gamma-LiFeO2 (I41/amd)
functional: spin-polarised G0W0@HSE06
HSE06+G0W0 offset of the lowest empty d level above the conduction band minimum: 0.00 eV

LiFeScSe3 (P6322)
functional: a study of an altermagnet's splitting in HSE06 (with r2SCAN+rVV10's k-mesh correction)
average altermagnetic splitting ⟨ΔE⟩ from HSE06: 0.094 eV

Na₂S₂O₇ (C2)
functional: GGA-PBEsol
magnetic moment: 0.0 μB per atom

U₂GeN₂ (P3̄m1)
functional: GGA-PBE
magnetic moment: 0.0 μB per atom